Calculated properties

Compound; System; Method; Remark; Result
O diffusion along the Σ5 (210)[001] symmetric tilt grain boundary in fcc Ir; -; r2SCAN; this method missed its lab check; "Em(O_i) along [001] 1.18 eV; Em(O_i) along [1-20] 1.18 eV"
O diffusion along the coincidence interface of Cu(111) with O-terminated α-quartz SiO2(0001); 4:1 supercell match, relative rotation 0°, with the strain (2.8% and 2.8%) applied to SiO2; r2SCAN; "this method missed its lab check; an idealized interface; may depend on the cell's width"; Em(O_i) along [1-21] 1.09 eV
O lattice diffusion in face-centred cubic Ag; -; PBEsol; the same calculation in r2SCAN missed its lab check; migration barrier of interstitial O 0.47 eV
oxygen diffusion along the [001]-tilt Σ13 (510) symmetric grain boundary in bcc W; -; r2SCAN; this method missed its lab check; "Em(O_i) along [001] 0.86 eV; Em(O_i) along [1-50] 3.50 eV"
bcc Nb Σ9 (114)[1-10] symmetric tilt grain boundary, O diffusion; -; r2SCAN; this method missed its lab check; "Em(O_i) along [1-10] 1.08 eV; Em(O_i) along [22-1] 1.17 eV"